Compound  Space group  Case  Method  Remark  Result
CsRbLiAlH6  #156  -  GGA-PBEsol  -  hole mass (harmonic mean over directions) 0.967 m_e; shear modulus (Hill average) 13.49 GPa; Young's modulus (Hill average) 32.94 GPa; highest zone-centre vibration of the computed cell 1438 cm⁻¹; energy of mixing from Rb2LiAlH6 and Cs2LiAlH6 in the P-3m1 structure 2.922 meV/atom; Poisson's ratio (Hill average) 0.220
RbLi2PBr6  R-3  -  GGA-PBEsol  -  shear modulus (Hill average) 7.52 GPa; Young's modulus (Hill average) 19.10 GPa; elastic constant C11 33.48 GPa; elastic constant C12 9.79 GPa; elastic constant C13 5.73 GPa
Ca2Ir2Ag  #71  -  SCAN+rVV10  -  density of states within about 0.4 eV of the Fermi level 0.434 states/eV per atom
Au5Ag  #65  +0.5% axial strain in the [010] direction  PET-OMAD-S (machine-learned potential)  without LO-TO splitting  highest zone-center phonon 150 cm⁻¹